Calculated properties

Compound  Space group  Method  Modulus of elasticity in shear [GPa]  E-modulus [GPa]  measured
Rh6BeAl5  P4/mmm  DFT (r2SCAN)  123  311  -
GdLuY2RuBr5  P1, No. 1  DFT (r2SCAN)  13  32  -
Ta9B19N25  P3, No. 143  DFT (r2SCAN)  251  599  -
Ca2PbSnTeSe3  Pmmm, No. 47  r²SCAN+rVV10  30  75  -
ordered K0.5Na0.5Ba0.75Sr0.25Ir3Ge3  P4mm, No. 99  DFT (r2SCAN)  34  84  -
HfNb2Fe6Sn3  Immm  DFT (r2SCAN)  83  207  -
TcCo2Pt  Cmcm, No. 63  DFT-PBEsol  119  312  -
Pa2GeTe  R-3m  r²SCAN+rVV10  50  128  -
Ni8Sn  I4/mmm, No. 139  DFT-PBEsol  83  221  -
Co3Pd2Cu4H5  I4/mmm, No. 139  DFT (r2SCAN)  56  151  -
LaNiAl3  I4mm  DFT (r2SCAN)  52  130  -
MnCo3  P63/mmc, No. 194  DFT-PBEsol  134  335  -
Y3HfN4  Cmmm  DFT (r2SCAN)  147  353  -
C14H8N2Se  P21, No. 4  r²SCAN+D4  3  8  -
aluminium orthophosphate  I4/m, No. 87  DFT (r2SCAN)  35  92  AlPO4 (berlinite, P3121): shear modulus = 33 GPa (single crystal, 298 K, isotropic average)
KBaNbMoO6  Fddd, No. 70  DFT (r2SCAN)  112  279  -
Ta2MnIr3GaGe2  P3m1, No. 156  DFT (r2SCAN)  48  132  -
Sc2TiCoC3  P4/mmm, No. 123  DFT-PBEsol  101  256  -
TiW4SiB2  I4/mcm, No. 140  DFT (r2SCAN)  189  470  -
TiVPt2  I4/mmm, No. 139  DFT (r2SCAN)  114  291  -
NaSrBiSe3  C2/m  DFT (r2SCAN)  24  61  -
NbFe4Al8  I4/mmm  DFT (r2SCAN)  90  221  -
NiIrTaTe2  Pnma, No. 62  r²SCAN+rVV10  32  81  -
MoSi2-type FeAl2  I4/mmm, No. 139  DFT (r2SCAN)  120  274  -